First-principles data

| crystal | symmetry | system | method | remark | result |
|---|---|---|---|---|---|
| TlBiO3 | R3c | - | r2SCAN meta-GGA | - | volume per atom 15.6 A^3/atom |
| YCu₂ScTe₄ | P2/m, monoclinic | - | derived from AMSET without the carriers' screening of phonons (r²SCAN's bands fitted to HSE06's, with spin-orbit coupling), and from the phonons' Boltzmann equation (r²SCAN+rVV10) | - | maximum p-type thermoelectric figure of merit at 300 K (calculated κL) 0.084 |
| orthorhombic La₂TiO₅ | - | - | r2SCAN meta-GGA | - | electronic contribution to the dielectric constant from r2SCAN 4.24 |
| AcAlO3 | Pm-3m | - | r²SCAN, quasi-harmonic to first order | - | r2SCAN-calculated average linear thermal expansivity at T = 300 K 9.1 ppm/°C; average linear thermal expansion coefficient from 300 to 1000 K calculated with r2SCAN 10.6 ppm/°C; Grüneisen γ (300 K, r²SCAN) 1.97; thermal pressure coefficient αK_T at 300 K calculated with r²SCAN 5.41 MPa/K |
| CaRhBe | P4/nmm | - | anisotropic Eliashberg theory in r²SCAN | - | anisotropic Eliashberg Tc with the r2SCAN functional (incl. SOC correction, if any) 0.0 K |
| BaCdSe₂ | Pnma, orthorhombic | - | strained cells' levels (r²SCAN, without spin-orbit coupling) | - | hole deformation potential 3.5 eV |
| Mg₂CdZnO₄ | Pmn2₁, orthorhombic | - | r2SCAN meta-GGA | - | crystal density 4.71 g/cm3; ΔE vs. competing phases 77 meV atom⁻¹; energy of cohesion 4.30 eV/atom |
| GdCo3Ga2 | P6/mmm | - | r²SCAN+DMFT at 600 K with a fixed double counting | with mostly assumed scattering | electronic thermal conductivity κe in the paramagnetic state at 600 K from DMFT 22.1 W/(m·K) |
| Zr₂Ge | I4/mcm, tetragonal | - | r2SCAN meta-GGA | - | ρ × λ 18.8 10⁻¹⁶ Ω m²; ρ × λ (best axis) 11.4 10⁻¹⁶ Ω m²; ρ0λ along the worst transport axis 28.1 10⁻¹⁶ Ω m²; current spin polarization P (majority minus minority) 0.00 % |
| Cu4TeS3 | Pmn21 | - | HSE06 hybrid DFT | - | calculated E_gap 0.00 eV |
| Gd₂W₃O₁₂ | Pbcn, orthorhombic | - | r2SCAN meta-GGA | the magnetic order is undecided | net magnetic moment μ 0.00 μB/atom |
| Sr₂Mn₂Sb₂O | P6₃/mmc, hexagonal | - | HSE06 hybrid DFT | - | calculated smallest valence-to-conduction band separation at the same k-point 1.75 eV |
| Cu₆ZnGe | P6̄m2, hexagonal | - | r2SCAN meta-GGA | - | heat of formation -0.03 eV/atom |
| Y₂MoRu₃ | P6₃/mmc, hexagonal | - | r²SCAN+rVV10 | - | calculated E_gap 0.00 eV |
| CsAu₂In₂ | C2/m, monoclinic | - | r2SCAN meta-GGA | - | volume per atom 30.0 A^3/atom |
| MgP₂ | Pna2₁, orthorhombic | - | r2SCAN meta-GGA | - | net magnetic moment μ 0.00 μB/atom |
| Sc₂SeS₂ | Fddd, orthorhombic | - | r²SCAN+rVV10 | - | volume per atom 22.0 A^3/atom |
| TbNi6Ge4 | R-3m | - | r2SCAN meta-GGA | - | heat of formation -0.34 eV/atom |
| Cs₃Te₂Se₂ | P1̄, triclinic | - | r²SCAN+rVV10 | - | net magnetic moment μ 0.00 μB/atom |
| Li11ZrAs5 | Cm | - | r2SCAN meta-GGA | - | ion-clamped dielectric constant 7.68; frequency of the lowest Γ-point optical mode 52 1/cm; max. Gamma-point phonon frequency (incl. LO/TO splitting) 480 1/cm; average polar-mode frequency ⟨ω⟩ 67 1/cm |
| YRh6P4 | P-6 | - | r²SCAN, for the best-conducting or the mean polarisation | above a zero of ε1 at 0.91 eV that is too damped to count | lowest plasmon energy for the most conductive or the average polarisation 21.54 eV |
| Co₇Al₃ | P4/mmm, tetragonal | - | r2SCAN meta-GGA | the magnetic order is undecided | maximum magnetic moment on an individual atom 2.09 μB; magnetic polarization J 0.91 T; absolute value of the spin polarization at EF 53 %; energy change from FM to the most stable non-FM ordering 1 meV per magnetic atom |
| AgZn₂AlTe₄ | I4̄2m, tetragonal | temperature: 300 | HSE06 hybrid DFT | - | lattice thermal conductivity along the c axis at 300 K (BTE, HSE06) 4.66 W/(m·K) |
| Hg₂WO₄ | C2/c, monoclinic | - | r²SCAN with independent particles and HSE06's gap, at long wavelengths | - | zero-frequency birefringence at the independent-particle level 0.410; long-wavelength refractive index (IPA) 2.33 |